HSE06 predicts that Ag3TaS3Te [R3m] has a computed smallest direct gap of 2.998 eV.
PBEsol predicts that BiSeO [#139] (-1% uniaxial strain along [001]) has a lowest optical phonon at the zone centre (negative if imaginary) of 52.79 cm⁻¹.
AM05 gives WTaS3Te [#156] (+1% uniaxial strain along [1-100]) a density of states within about 0.2 eV of the Fermi level of 0.437 states/eV per atom.
r²SCAN predicts that Ga2InPAs2 [#44] has a lattice constant a of 4.044 Å, a lattice constant b of 4.059 Å, a lattice constant c of 17.32 Å, a density of 5.082 g/cm³ and a mean distance to the nearest neighbour of 2.454 Å.